Computed values

r²SCAN molecular dynamics gives the recoil ejection of NH from the surface of β-Si3N4(0001) with 6.0 Cl and 6.0 NH per nm² (kick along the outward normal to the group NH as a whole, which has 2 N-Si bonds to the surface and whose N lies 1.88 Å below the highest atom, 1.50 nm² cell at 0 K, one trajectory after a recoil of 11.86 eV) a maximum restoring force on NH of 8.58 eV/Å, a NH rise at max. force of 0.88 angstrom, a polar angle of the NH flight direction upon escape from the surface of 14 °, an E_trans,∥(NH) on clearing the surface of 0.01 eV, a ro-vibrational KE of NH upon detachment from the surface of 0.04 eV and a lattice kinetic energy as the departing NH clears the slab of 2.47 eV.